{"formula": "tetragonal CuAl2AsSe2", "sg": "I-4m2", "xc": "DFT-r2SCAN", "mean onsite force constant of the copper atoms [N/m]": 62, "mean onsite force constant of the aluminum atoms [N/m]": 162, "mean onsite force constant of the arsenic atoms [N/m]": 188, "mean onsite force constant of the selenium atoms [N/m]": 144}